Simulation summary

Task: estimate the rev-vdW-DF2 result for Me-amd adsorbed on Al/Ru-terminated RuAl(110) (Me-amd: N,N'-dimethylacetamidinate).
Answer: adsorbate net charge from Bader charge analysis -0.40 e, work function shift on adsorption at 1 adsorbate per 1.01 nm² -1.11 eV and highest-frequency harmonic mode of the adsorbate 3068 1/cm

Q: What does DFT-r2SCAN give for an O atom (neighbours Ga at 1.90 Å (which has 4 O), Ga at 1.91 Å (4 O), In at 2.12 Å (5 O); 2.14 Å from the defect) at an O vacancy holding one H (charge +1; as H on metal; the missing O was bonded to 1 In and 2 Ga; nearest metals Ga at 1.7 Å, Ga at 1.8 Å, In at 2.6 Å, Ga at 3.3 Å and In at 3.7 Å) in amorphous In-Ga oxide (In:Ga = 1:5) (remark: such values missed their lab check; a learned potential made the glass)?
A: The NQCC C_Q for ¹⁷O is 6.83 MHz and the asymmetry parameter η of the electric field gradient tensor is 0.28.

Task: estimate the DFT-HSE06 result for Zn-on-Al substitutional defect near the amorphous Al₂O₃/amorphous InGa₃Zn₂O₈ heterointerface (0.2 Å into the amorphous Al2O3 from interface 2, at a site bonded to 4 O, Fermi level at the VBM of amorphous InGa3Zn2O8, against hcp Zn and fcc Al) (remark: one site in one model; a hybrid's energy for a metal is a doubtful reference; not checked against measurements).
Answer: E^f (q = +1) 4.05 eV, E^f (q = 0) 5.61 eV and E^f (q = -1) 7.00 eV

Task: estimate the DFT-r2SCAN result for the O_S-O_S complex in molybdenite (MoS₂) (P6₃/mmc, No. 194) (2H polytype, at the measured lattice, charge 0, D3h symmetry, local vibrational mode: the 2nd highest of 4, shared by the defect's O and O).
Answer: harmonic frequency 530 1/cm and harmonic vibrational wavenumber after ¹⁶O → ¹⁸O substitution of both defect O atoms 511 1/cm

Q: What does DD-RSH-CAM give for Y_Al in ordered Ga₀.₅Al₀.₅Sb (P4̄m2, No. 115) (an ordered alloy)?
A: The shortest Y–Sb bond length, q = 0 is 2.91 angstrom and the Y dopant offset from the lattice site at q = 0 is 0.05 angstrom.

Q: What does DFT-HSE06 give for the Ge_Y-Ge_Y complex in cubic Y₂O₃ (Ia3̄, No. 206) (charge -1, spin 1/2, on the Y site with 6 O at a mean 2.28 Å and the Y site with 6 O at a mean 2.28 Å, about C1 symmetry, nucleus: O with 1 Ge at 1.78 Å and 2 Y at 2.22 to 2.50 Å, 1.78 Å from the atom with the most spin) (remark: this charge is never the stable one)?
A: The isotropic part of the ¹⁷O hyperfine tensor is -49.1 MHz, the uniaxial hyperfine constant b of the oxygen-17 nucleus (A∥ = a + 2b) is -18.0 MHz, the oxygen-17 quadrupole coupling constant (QCC) is -5.20 MHz, the ηQ is 0.38, the local spin population from Voronoi analysis is 0.102 electrons and the PAW-sphere s spin population of the atom is 0.006 electrons.

Task: estimate the r²SCAN+rVV10 on rev-vdW-DF2 geometries result for an ordered monolayer of the thiol C12H10S (R-SH → RS* + H*, R = biphenyl-4-yl, H* on a surface anion) on uncovered (110) surface of TiO₂ with the rutile structure (2.61 molecules per nm², 1 per cell) (remark: this kind of calculation missed its lab check; sensitive to the slab's thickness; such changes were mostly too negative).
Answer: ΔWF upon coating (vacuum-level offset, band bending not included) -0.51 eV

Q: What does r²SCAN on r²SCAN+rVV10 geometries give for a surface Ru atom (bonded to 9 Ru, and to 2 C of the adsorbate; 0.1 Å above the adsorbate-free surface's top heavy atom) beside intact adsorbed Mo(C6H6)2 on clean Ru(0001) surface (coverage 0.99 per nm²) (remark: partly dissociated, with a bond stretched by over 18%; at best metastable, as a reacted form is lower)?
A: The ground-state QTAIM charge of Ru is 0.09 e and the QTAIM charge of Ru in the presence of the core hole, including the hole's charge is -0.21 e.